| compound | symmetry | method | width of the hyperbolic energy window [eV] | chroma C* | L* colour parameter | redness (a*) | CIELAB yellow-blue coordinate b* | lowest plasma energy Ep over electric-field directions [eV] |
|---|---|---|---|---|---|---|---|---|
| RhBaSi3 | I4mm | r2SCAN | 0.00 | 9 | 76 | 4 | 8 | 4.04 |